Computed values

formula, symmetry, case, theory, mean NN distance [Å], height difference between the highest and lowest nuclei in the film [Å], shortest nearest-neighbor distance [Å]
BiSO, I4/mmm, "(100) surface, 7.8 Å film", DFT (r2SCAN), 2.104, 5.902, 2.064
MgRhScZn (110) surface, F-43m, 4.5 Å film, DFT (r2SCAN), 2.557, 2.616, 2.433
CuHf4Zn (110) surface, P4/mmm, 8.9 Å film, DFT (r2SCAN), 2.761, 6.988, 2.676
GaPd2Sr2 (100) surface, Immm, 8.6 Å film, DFT (r2SCAN), 2.718, 6.976, 2.475